Computed values

compound & case & method & remark & E$_B$(Pd 3d5/2) (E$_F$ = 0, calibrated to one experimental line) [eV] & Pd 3d5/2 chemical shift referenced to the substrate's own Pd 3d5/2 line [eV] \\
\hline
uncovered (111) face of palladium & surface Pd atom (bonded to H and 9 Pd; level with the adsorbate-free surface's top heavy atom; one of 5 alike) beside reacted SiH2Cl2 (split into Cl2Si (on Pd) and 2 × H (on Pd)), adsorbate coverage of 0.95 per nm² & PBEsol ΔSCF on r2SCAN+rVV10 geometries & its lab check passed, but had no case like this; other products may be lower & 335.03 & -0.06 \\